W(110) (clean surface), bis(ethylbenzene)molybdenum adsorbed, supercell area of 1.13 nm²
functional: r2SCAN+rVV10
remark: a lower, reacted state exists; crowded by its periodic images; the adsorbed molecule has a nearly broken bond
shortest Mo–W distance between the molecule and the surface (Mo in the molecule, W in the surface): 2.65 Å
shortest C–W distance between the molecule and the surface (C in the molecule, W in the surface): 2.22 Å
maximum fractional increase in the molecule's Mo-C bond length upon adsorption: 135 %
adsorbate net charge from Bader analysis: -1.42 e